Computed values

PBEsol+D3 run on monoclinic AlSI (space group P2₁/m) (remark: doubtful: it relaxed to a cell whose proportions differ from the given one's by over 8%) finished: bulk modulus B = 21 GPa
r²SCAN run on orthorhombic InAl₃NAs₃ (space group Pmm2) finished: bulk modulus B = 87 GPa
PET-OMat-S+D3(BJ) (machine-learned potential) run on tetragonal magnesium yttrium selenide (MgY₂Se₄) (space group I4̄) finished: bulk modulus B = 22 GPa
SevenNet-l3i5 (machine-learned potential) run on trigonal NbSiC₂ (space group P3m1) finished: bulk modulus B = 183 GPa
r²SCAN run on tetragonal molybdenum ruthenium silicide (MoRu₅Si₄) (space group P4/mmm) finished: bulk modulus B = 285 GPa
PET-OMat-S (machine-learned potential) run on MgZn2SSe2 (space group Cmc21) finished: bulk modulus B = 56 GPa
r²SCAN run on tetragonal magnesium manganese boride (MgMn₂B₂) (space group I4/mmm) (remark: doubtful: it relaxed to a cell whose proportions differ from the given one's by over 8%) finished: bulk modulus B = 165 GPa
SevenNet-0 (machine-learned potential) run on tetragonal barium gallium silver oxide (Ba₂GaAgO₄) (space group P4/mmm) finished: bulk modulus B = 70 GPa
GGA-PBEsol run on tetragonal lanthanum cobalt gold carbide (La₂CoAuC) (space group P4/mmm) finished: bulk modulus B = 104 GPa
PET-OMat-S+D3(BJ) (machine-learned potential) run on rhombohedral calcium magnesium telluride (Ca₄MgTe₅) (space group R3̄m) finished: bulk modulus B = 43 GPa
GGA-PBEsol run on orthorhombic CaPb₂Te₂Se (space group Immm) finished: bulk modulus B = 46 GPa
r²SCAN run on cubic cesium bismuth fluoride (Cs₂BiF₆) (space group Fm3̄m) finished: bulk modulus B = 14 GPa
r²SCAN run on cubic Zr-Mn-Co-Sn compound ZrMnCoSn (space group F4̄3m) finished: bulk modulus B = 177 GPa
GGA-PBEsol run on rhombohedral Sc-Ir-Ga compound ScIr₂Ga₄ (space group R3̄m) finished: bulk modulus B = 154 GPa
EAM (force field) run on orthorhombic Zr-Ag-Al compound ZrAgAl (space group Imma) finished: bulk modulus B = 120 GPa
PET-MAD-S 1.6 (machine-learned potential) run on orthorhombic potassium lithium phosphide (K₂LiP) (space group Cmcm) finished: bulk modulus B = 19 GPa
r²SCAN run on monoclinic Mo-Cr-W-Co compound Mo₄CrW₅Co₂ (space group C2/m), constrained to the Mo₄Mn₅CrCo₂ lattice finished: bulk modulus B = 604 GPa
MACE-MPA-0 (machine-learned potential) run on monoclinic lanthanum yttrium copper oxide (La₂YCu₃O₆) (space group C2/m) finished: bulk modulus B = 104 GPa
r²SCAN run on rhombohedral potassium uranium fluoride (KUF₆) (space group R3̄) (remark: doubtful) finished: bulk modulus B = 18 GPa
GGA-PBEsol run on tetragonal potassium silver hydride (KAgH₃) (space group I4/mmm) finished: bulk modulus B = 19 GPa
PET-OMAD-S (machine-learned potential) run on trigonal lithium niobium fluoride (Li₂NbF₆) (space group P3̄1m) finished: bulk modulus B = 59 GPa
HSE12 run on cubic Hf-Ag-Zn compound HfAgZn₂ (space group Fm3̄m), constrained to the LaAgZn₂ lattice finished: bulk modulus B = 25 GPa
HSE run on monoclinic barium calcium vanadium oxide (BaCaV₂O₇) (space group C2) finished: bulk modulus B = 66 GPa
SevenNet-0 (machine-learned potential) run on Mg4HgO5 (space group C2/m) finished: bulk modulus B = 140 GPa